We ran PET-OMAD-S (machine-learned potential) on trigonal AlGa5N5As (space group P3m1, #156) (remark: doubtful: it includes the strain energy of another functional's geometry) and found that its energy of formation is -0.46 eV/atom. When YCuO3 (space group Pm-3m) is calculated with RPA@r2SCAN, the energy of formation is -1.99 eV/atom. When trigonal In2Al4As5Bi (space group P3m1, #156) is calculated with DFT (r2SCAN), the energy of formation is -0.39 eV/atom. We ran MACE-MPA-0 (machine-learned potential) on rhombohedral Nb7Co6 (space group R-3m, #166) and found that its energy of formation is -0.19 eV/atom. When HfAgCuAl (space group F-43m) is calculated with DFT (r2SCAN), the energy of formation is -0.19 eV/atom. When HfV2SnS8 (space group P2/m) is calculated with DFT-LDA (remark: doubtful: it includes the strain energy of another functional's geometry), the energy of formation is -1.04 eV/atom. When monoclinic CuZnF5 (space group C2/m, #12) is calculated with DFT (PBEsol), the energy of formation is -1.65 eV/atom. We ran HSE06+D3(BJ) on Mo3S3Se2Te (space group Cm) (remark: doubtful: it includes the strain energy of another functional's geometry) and found that its energy of formation is -0.81 eV/atom.